| crystal | space group | case | functional | remark | surface energy [J/m²] |
|---|---|---|---|---|---|
| rhombohedral titanium vanadium molybdenum nitride (TiVMoN3) | R3, #146 | (2-1-13) slab | r2SCAN meta-GGA | - | 3.04 |
| orthorhombic NiIn4 intermetallic | Cmce, #64 | (110) slab, spin-unpolarized | r2SCAN+rVV10 | - | 0.67 |
| monoclinic ordered Cd0.5Zn0.5SnN2(210) surface | Pc, #7 | - | r2SCAN+rVV10 | may be polar | 1.40 |
| monoclinic TaW2Co2NiB3(110) surface | P21/c, #14 | spin-unpolarized | r2SCAN meta-GGA | - | 3.63 |
| monoclinic calcium aluminum oxide (Ca11Al14O32) | C2, #5 | (010) slab | r2SCAN meta-GGA | may be polar | 1.39 |
| orthorhombic platinum gallium germanide (Pt3GaGe5) | Imm2, #44 | (031) slab | r2SCAN meta-GGA | - | 0.71 |
| orthorhombic silicon disulfide(120) surface | Ibam, #72 | - | r2SCAN+rVV10 | - | 0.12 |
| orthorhombic ordered K0.5Na0.5BTeO5(100) surface | Pna21, #33 | - | r2SCAN meta-GGA | may be polar | 0.96 |
| tetragonal B2AsP(100) surface | P-4m2, #115 | - | r2SCAN+rVV10 | - | 2.02 |
| rhombohedral calcium tin bromide (Ca2SnBr6) | R-3m, #166 | (0001) slab | r2SCAN+rVV10 | - | 0.09 |
| orthorhombic HfSb2O5(101) surface | Pbcn, #60 | - | r2SCAN meta-GGA | perhaps lowered by a distortion | 0.42 |
| tetragonal V3WRe5Al intermetallic | I4/mmm, #139 | (103) slab | DFT-LDA | - | 3.75 |
| tetragonal strontium copper germanide (SrCu2Ge2) | I4/mmm, #139 | (103) slab | r2SCAN meta-GGA | - | 0.86 |
| cubic strontium bromide (SrBr2) | Pa-3, #205 | (211) slab | r2SCAN+rVV10 | perhaps lowered by a distortion | 0.34 |
| Cu2ZnSnTe3Se | Cm | (10-1) surface | r2SCAN+rVV10 | - | 0.50 |
| triclinic CsScWO3F4(001) surface | P1, #1 | - | r2SCAN+rVV10 | - | 0.25 |
| hexagonal yttrium molybdenum antimonide (Y6MoSb2) | P-62m, #189 | (11-21) slab | r2SCAN meta-GGA | - | 1.13 |
| hexagonal zirconium nitride (ZrN) | P63/mmc, #194 | (10-11) slab | DFT-LDA | - | 2.60 |
| trigonal Pd3Ag2Au4 intermetallic | P31m, #157 | (11-22) slab | r2SCAN meta-GGA | - | 1.20 |
| monoclinic titanium tantalum carbide (Ti4Ta2C5) | C2/m, #12 | (131) slab | r2SCAN meta-GGA | - | 2.12 |
| Li4BaAs2 | R-3m | (01-12) surface | r2SCAN+rVV10 | - | 0.75 |
| A15 V3Pt(211) surface | - | - | r2SCAN meta-GGA | - | 2.76 |
| orthorhombic cobalt silicide (Co5Si) | Pmmn, #59 | (102) slab | r2SCAN meta-GGA | - | 2.00 |
| 4H-barium manganite(20-21) surface | - | - | r2SCAN meta-GGA | - | 1.12 |